First-principles data

r2SCAN+rVV10 gives monoclinic ScIn2I5 in Cm a nearest-neighbour Sc–I distance of 2.75 Å and a nearest-neighbour In–I distance of 3.29 Å.
DFT-r2SCAN predicts that tetragonal RbNaTa2O6 in P4/mmm has a hull distance of 24 meV/atom, a cohesive energy per atom of 6.33 eV atom⁻¹, a density ρ of 7.42 g/cm^3 and a formation energy E_f calculated with spin–orbit coupling (SOC) of -2.849 eV atom⁻¹.
DFT-r2SCAN gives monoclinic La6Rh3Sn in P21/m a ΔHf of -0.71 eV atom⁻¹.
DFT-r2SCAN predicts that tetragonal Sr2Ir4AlSi3 in P-4m2 has an EFG tensor eigenvalue Vzz for Sr of 2.24 ×10²¹ V/m², a quadrupole asymmetry parameter for strontium of 0.17, a magnitude of e²qQ/h at the Sr site of 16.6 MHz, a Sr NQR frequency ν_NQR (highest line) of 2.75 MHz, an EFG tensor eigenvalue Vzz for Al of -0.53 ×10²¹ V/m² and a quadrupole asymmetry parameter for aluminum of 0.00.
DFT-r2SCAN gives Hf3Tc2In in P4/mmm a Drude plasma energy ħΩ_p of 3.82 eV, a Fermi velocity vF (rms) of 4.69 ×10⁵ m/s, a ρ0λ product of 17.5 ×10⁻¹⁶ Ω m², a min. plasma freq. of 2.61 eV, a max. plasma freq. of 4.29 eV and a ρλ product along the best axis of 13.8 ×10⁻¹⁶ Ω m².
DFT-r2SCAN predicts that CaPt2Ga5 in Immm has an elastic stiffness C44 of 41.9 GPa, an elastic stiffness C55 of 36.2 GPa and an elastic stiffness C66 of 41.7 GPa.
DFT-r2SCAN predicts that the 119Sn Mössbauer spectrum of tetragonal LaPd2Sn2 in I4/mmm has a Sn IS vs. CaSnO3 or SnO2 of 1.72 mm/s, a Sn quadrupole splitting of -0.86 mm/s, an EFG tensor eigenvalue Vzz for Sn of 10.4 ×10²¹ V/m² and a quadrupole asymmetry parameter for tin of 0.00.
DFT-r2SCAN gives Sr5AuZn2 in I4/mcm an intensity reflection coefficient at 450 nm of 63 %, an intensity reflection coefficient at 550 nm of 66 %, an intensity reflection coefficient at 633 nm of 65 % and an intensity reflection coefficient at 650 nm of 65 %.
r2SCAN+rVV10 gives monoclinic Tl2PbNpCl8 in P2/m a μ0M of 0.093 T.
DFT-r2SCAN gives Mn2PtAuSb2 in R3m a Drude plasma energy ħΩ_p of 4.24 eV, a Fermi velocity vF (rms) of 8.50 ×10⁵ m/s, a ρ0λ product of 24.6 ×10⁻¹⁶ Ω m², a min. plasma freq. of 4.14 eV, a max. plasma freq. of 4.28 eV and a ρλ product along the best axis of 23.6 ×10⁻¹⁶ Ω m².
DFT-r2SCAN gives ErNi10Si2 in P4/nmm a number of electrons in occupied 5d states per Er atom of 2.4, an occupied Er 5d band center relative to the Fermi level of -3.07 eV, a number of electrons in occupied 3d states per Ni atom of 8.9, an occupied Ni 3d band center relative to the Fermi level of -1.96 eV, a number of electrons in occupied 3p states per Si atom of 3.1 and an occupied Si 3p band center relative to the Fermi level of -4.84 eV.
Measurements on HfSiO4 (amorphous) find a band gap of 6.0 eV. GW (G0W0@r2SCAN) predicts that hafnon (HfSiO4) has a theoretical electronic band gap of 8.22 eV.
DFT-r2SCAN gives orthorhombic CaAu10Bi in Pmmm an intensity reflection coefficient at 450 nm of 47 %, an intensity reflection coefficient at 550 nm of 56 %, an intensity reflection coefficient at 633 nm of 67 % and an intensity reflection coefficient at 650 nm of 67 %.
DFT-r2SCAN gives monoclinic IrCuZn in C2/m an Im ε_inter at ħω = 3 eV of 17 and an Im ε_inter at ħω = 5 eV of 7.5.
r2SCAN+U shifted to the HSE06 gap predicts that MgNiVO(PO4)2 in Pnma has an absorption threshold for vertical transitions at α = 1 μm⁻¹ of 3.65 eV, a theoretical onset–gap separation (E_onset − E_gap) of 0.13 eV, an absorption threshold for vertical transitions at α = 10 μm⁻¹ of 4.71 eV, an α_dir(589 nm) of 0.00 per μm and an ideal solar cell efficiency for a 0.5 μm thick absorber with direct absorption only of 0.3 %.
r2SCAN+rVV10 predicts that LaCeH2Cl4 in P-6m2 has a number of electrons in occupied 1s states per H atom of 1.1, a band center ε_1s − E_VBM of occupied H states of -3.25 eV, a number of electrons in occupied 3p states per Cl atom of 5.3 and a band center ε_3p − E_VBM of occupied Cl states of -4.24 eV.
DFT-r2SCAN gives BaMgGa3 in I-4m2 a Drude plasma energy ħΩ_p of 4.05 eV, a Fermi velocity vF (rms) of 6.32 ×10⁵ m/s, a ρ0λ product of 20.4 ×10⁻¹⁶ Ω m², a min. plasma freq. of 3.23 eV, a max. plasma freq. of 4.41 eV and a ρλ product along the best axis of 18.3 ×10⁻¹⁶ Ω m².
DFT-r2SCAN gives Pt3B in P2221 a nearest-neighbour Pt–B distance of 2.11 Å.
r2SCAN+rVV10 predicts that rhombohedral NaTlAg2Cl6 in R3 has an electron mass m* in the basal (ab) plane of 0.62 mₑ and an electron effective mass along c of 0.69 mₑ.
r2SCAN+U predicts that Eu2Mo2O7 in R-3m has a DOS(EF) of 0.69 per eV per atom.
r2SCAN+rVV10 gives Cu2ScTe3 in P21/m a number of electrons in occupied 3d states per Cu atom of 9.7, an occupied Cu 3d band center relative to the Fermi level of -2.80 eV, a number of electrons in occupied 3d states per Sc atom of 1.9, an occupied Sc 3d band center relative to the Fermi level of -2.05 eV, a number of electrons in occupied 5s states per Te atom of 1.8 and an occupied Te 5s band center relative to the Fermi level of -10.99 eV.
DFT-r2SCAN predicts that Ba2PbNpO6 in C2/m has a ΔHf of -2.83 eV atom⁻¹.
DFT-r2SCAN predicts that monoclinic NaYbAs2O7 in C2 has an Yb atomic magnetic moment μ(Yb) of 0.95 Bohr magnetons.
DFT-r2SCAN predicts that marcasite-type FeP2 in Pnnm has an average net Bader charge per Fe atom of 0.36 e and an average net Bader charge per P atom of -0.18 e.